Simulation summary

crystal  system  theory  angle between the adjacent C–C and C–Ga bonds [deg]
beta-gallium(III) oxide  C-on-O substitution neighboring a C-on-O substitution, charge +2, at a 3-fold site of O, C1 symmetry, atom: the other of the defect's two C, with 1 C and 1 Ga as neighbours  r2SCAN meta-GGA  137